First-principles data

pyrolusite (manganese dioxide)
functional: PBEsol
remark: not the ground state
formation energy: -1.78 eV per atom
experiment: formation enthalpy = -520.03 kJ/mol, or -1.7966 eV/atom (pyrolusite, 298 K)

B4Ge in No. 166
functional: PBE
remark: doubtful: it includes the strain energy of another functional's geometry
formation energy: 0.32 eV per atom

Sn2GeS3 in No. 164
functional: PBEsol
remark: doubtful: it includes the strain energy of another functional's geometry
formation energy: -0.37 eV per atom

PtTe in No. 225
functional: r2SCAN
remark: doubtful: it includes the strain energy of another functional's geometry
formation energy: -0.21 eV per atom